{"formula": "Mn2Pd9Y", "sg": "P4/mmm", "xc": "r²SCAN", "electric field gradient V_zz at Y [×10²¹ V/m²]": -0.68, "η of the EFG at Y": 0.00, "electric field gradient V_zz at Mn [×10²¹ V/m²]": -0.20, "η of the EFG at Mn": 0.00, "modulus of the manganese nuclear quadrupole coupling e²Qq/h [MHz]": 1.56, "highest Mn NQR frequency [MHz]": 0.469}
{"formula": "AgAu2V", "sg": "P4/mmm", "xc": "r²SCAN", "d ln μ/d ln V of the magnetic moment μ": 0.98, "bulk modulus [GPa]": 129}